Compound & Space group & Functional & Net moment [μB/atom] \\
\hline
TiNbV$_4$ & F-43m & r²SCAN & 0.3 \\
gadolinium dioxycarbonate & Ama2 & r²SCAN & 0.0 \\